Simulation summary

1. boron nitride [F-43m], boron vacancy (V_B), charge 0, spin 3/2, about Td symmetry, nucleus: B with 4 N at 1.52 to 1.58 Å, 1.52 Å from the atom with the most spin, mean of 12 alike: HSE06 atomic spin population (Voronoi partitioning) -0.005 electrons, net s-electron spin within the atom's projector augmented-wave sphere -0.004 electrons, p-projected spin magnetization within the atom's PAW sphere -0.010 electrons
2. Si-Si cleavage by F⁻(aq) in SiGe modeled as the Si(GeH3)2(OH)-SiH3 cluster, 3 extra explicit H2O, [etchant] = 1 M, associative pathway: r²SCAN-D4/SMD//B3LYP-D4 (remark: this method missed its lab check; in ωB97M-V/SMD it lies below a neighboring minimum, so is no barrier from that side) Gibbs free energy of TS3 (H transfer) relative to the separated reactants at 25 °C 43.1 kJ mol⁻¹
3. 1/2 Nb2Br10(s) → NbBr5(g), crystalline molecular solid, P-1 symmetry, primitive-cell Z = 1: r²SCAN+rVV10//rev-vdW-DF2 (remark: the same calculation in rev-vdW-DF2 missed its lab check on differences between like compounds) electronic sublimation energy (no vibrational corrections) 101.3 kJ mol⁻¹, sublimation enthalpy ΔH_sub at 298 K 96.5 kJ mol⁻¹
4. the gas-phase reaction SiH3N(C(CH3)(NCH3))(CH3) → HMe-amd + SiH2, HMe-amd: N,N'-dimethylacetamidine: ωB97M-V//PBE0-D3(BJ) (remark: not checked against measurements) reaction enthalpy at 298 K 269.7 kJ mol⁻¹
5. low-density amorphous InGaZnO4 (5.53 g/cm³), O atom (bonded to 3 In and 1 Zn at 2.01 to 2.42 Å), defect-free quenched configuration #8: LAK on r²SCAN geometries (remark: such values missed their lab check; a learned potential made the glass) ¹⁷O quadrupole coupling C_Q (eQV_zz/h) -1.78 MHz
6. water-induced silicon–oxygen bond rupture in a cluster model of P2O5–SiO2 glass, Si(OH)3-OPO(OH)2, in aqueous media, neat H₂O, associative path, 3 added explicit H₂O: PBE0-D3(BJ)/SMD//B3LYP-D4 (remark: this method missed its lab check) ΔG of the reactant complex vs. separated reactants (25 °C) -27.5 kJ mol⁻¹, ΔG(INT1, adduct) at 25 °C relative to separated reactants 12.9 kJ mol⁻¹, G_rel of the 2nd TS (H transfer, 25 °C, reference: reactants at infinite separation) 22.1 kJ mol⁻¹, ΔG(IM2) relative to isolated reactants (adduct, T = 25 °C) 12.2 kJ mol⁻¹, Gibbs energy ΔG of the Si–O bond-breaking transition state TS3 at 25 °C referenced to infinitely separated reactants 15.1 kJ mol⁻¹, Gibbs energy ΔG of the post-reactive complex relative to the reactants at infinite separation (25 °C) -25.2 kJ mol⁻¹
7. clean m-HfO2(-111), one impact of a neutral 50 eV Ar atom, incident along the normal, aimed at a point 0.1 Å from the highest Hf atom, on a line that passes 1.69 Å from O at the top and 0.10 Å from Hf 0.9 Å below the top, slab at 0 K, at the moment of the greatest force on the projectile: r2SCAN (remark: not checked against measurements; the pseudopotentials make the closest collision's repulsion too high; one trajectory, not a mean) potential energy with respect to the substrate at rest and the projectile at infinite separation 41.36 eV
8. carbon [Fd-3m], carbon-hydrogen pair (C_i–H_i), charge +1, Cs symmetry, local vibrational mode: the highest of 6 found about its light atoms, mainly a stretch of C-H: r2SCAN H→D isotope shift of the defect's harmonic vibrational frequency -1025.5 1/cm, ν(H)/ν(D) (harmonic, H → D at the defect) 1.370, ¹²C→¹³C isotope shift of the harmonic frequency for the defect's C atom -8.8 1/cm
9. corundum (aluminum(III) oxide), oxygen divacancy (V_O–V_O), charge +2, atom: O with 4 Al at 1.89 to 1.94 Å, 2.4 Å from the defect: r²SCAN ΔSCF (remark: such values missed their lab check) ΔEB(O 1s) relative to the perfect crystal 0.92 eV, initial-state O 1s binding-energy shift with respect to the pristine crystal 1.14 eV, screening contribution to the O 1s binding-energy shift with respect to the pristine crystal -0.22 eV
10. gas-phase reaction SiMe3I → SiMe3 + I: a collision-limit estimate on ωB97M(2)//PBE0-D3(BJ) (remark: not checked against measurements) log10 of an upper bound on the high-pressure rate constant in s⁻¹ at 200 °C -21.2, log10 of an upper bound on the high-pressure rate constant in s⁻¹ at 300 °C -14.6, log10 of an upper bound on the high-pressure rate constant in s⁻¹ at 400 °C -10.0
11. the reaction MoOF4* + H* → MoOF3* + HF* on Mo(110): r²SCAN+rVV10//rev-vdW-DF2 (remark: this method puts whole depositions too far uphill) reaction energy with each species adsorbed separately 1.31 eV
12. elemental ruthenium [P6_3/mmc], slip by 1/3[-12-10] on the (10-10) plane, ε⊥ = −3% (tension positive), energies as enthalpies at the resulting constant normal stress: LDA on r²SCAN geometries (remark: not checked against measurements) γus (normal relaxation only) 1704 mJ/m²
13. gaseous Ge(vinyl)2, name: divinylgermanium: B2GP-PLYP-D3(BJ)//ωB97X-D3(BJ) (remark: not checked against measurements) vertical ionization energy 8.29 eV, adiabatic ionisation energy 7.80 eV, EA_vert 0.74 eV, adiabatic electron affinity 0.90 eV, anion VDE 0.90 eV
14. inward diffusion of O at the Ni/Si-terminated NiSi(111) surface, axes b < a < c, the most weakly bound atom of an adsorbed layer of 10.4 O atoms/nm² (8 per cell), with the others left on the surface, from its most stable site on the surface to that up to 2.15 Å deep: BEEF-vdW on rescaled rev-vdW-DF2 geometries (remark: not checked against measurements; the layer reconstructs the surface, and other reconstructions may be lower; the saddle leads to a state with another adatom moved) Ea (overall, without ZPE) 1.23 eV
15. non-crystalline Ta3N5, reaction Ta-N + H2O → Ta-OH + H-N of one molecule with one Ta-N bond, at one 1.93 Å bond selected for low transition-state and product energies, attacked Ta coordinated by 6 N, leaving N by 2 Ta, Ta–N–Ta angle 145°: r²SCAN on r²SCAN+rVV10 geometries (remark: not checked against measurements; a learned potential made the glass; other bonds change too; the search is unsure in glasses with a metal) reactant complex energy with respect to the isolated molecule and the empty glass -0.19 eV
16. 3C-carborundum, chromium at the silicon position (Cr_Si), +2 charge state, 1 × 10²⁰ defects per cm³, excluding phonon scattering by free carriers: r²SCAN + T-matrix and Boltzmann transport (remark: this method missed its lab check on dopants that give free carriers; the defect's scattering is probably a little low; may not be converged in the phonon mesh) relative lowering of the 300 K lattice thermal conductivity 44 %, thermal resistivity increment ΔW (300 K) 1.6 m K/kW
17. SiO2/Si(001) stack (structure 2), Si atom (bonded to 4 O at 1.61 to 1.63 Å; 4.9 Å into the amorphous SiO2 from the interface) in a stack: HSE06 (remark: one small model of the interface) ground-state intrinsic atomic orbital (IAO) charge on the silicon atom 1.86 e
18. PtSi(011) surface step from Si2H6* + F* to SiH3SiH2* + HF* (terminating layer Si, crystal axes b < a < c): rev-vdW-DF2 (remark: not checked against measurements) reaction energy with each species adsorbed separately 0.81 eV
19. isolated slab with 8 metal-atom layers built from bulk ferroelectric Pca21 ZrO2 in the (101) orientation, polar along c, each face carrying 3 HF per 37 Å² surface cell: r²SCAN+rVV10 (remark: not checked against measurements) E_rel of the parent crystal (reference: bulk monoclinic P21/c) 34.8 meV per cation
20. H/Si(001)-(2×1) with rebonded SB-type steps, reaction H(g) + H* → H2(g) (abstraction by a radical) at a surface Si atom that is rebonded to a step, 4.73 nm² simulation cell: r²SCAN+rVV10 zero-point vibrational contribution to the energy of reaction, from isolated reactants to isolated products 0.06 eV
21. wurtzite-structure ZnO with an overall cation-site Mg fraction of 50% and the dopants filling adjacent cation layers along c in turn, σ = 0, Zn24Mg24O48 supercell: LDA (remark: the same calculation in HSE06 missed its lab check) calculated VBM–CBM gap (counting any defect levels) 1.66 eV
22. O vacancy near the interface of HfO2 on SiO2 on Si(001), 0.1 Å into the amorphous HfO2 from interface 2, the first interface of SiO2 with HfO2, at a site bonded to 2 Hf + 1 Si: HSE06 (remark: one site in one model) net spin magnetic moment in charge state 0 0.00 μB, min. Si-Hf distance across vacancy (charge state 0) 2.80 Å
23. a shorted capacitor of wurtzite Zn0.67Mg0.33O (0001) between N-ended TaN(111) electrodes, 8 cation planes thick, ordered alloy with zigzag chains of the rarer cation, rock-salt TaN strained to fit the film, abrupt single-domain model, planes counted from the interface that the polarization points away from: r²SCAN+rVV10 (remark: not checked against measurements; an electrode reconstructed) Bader charge averaged over the cations in cation plane 1 1.40 e, Bader charge averaged over the cations in cation plane 2 1.40 e, Bader charge averaged over the cations in cation plane 3 1.41 e, Bader charge averaged over the cations in cation plane 4 1.41 e, Bader charge averaged over the cations in cation plane 5 1.41 e, Bader charge averaged over the cations in cation plane 6 1.41 e
24. vanadium aluminium carbide [P6_3/mmc], H_i migration: PBEsol on rescaled r²SCAN geometries (remark: not checked against measurements) migration energy for three-dimensional diffusion excluding zero-point energy 2.16 eV, energy barrier to diffusion in 3D with zero-point vibrational energy from r2SCAN 2.25 eV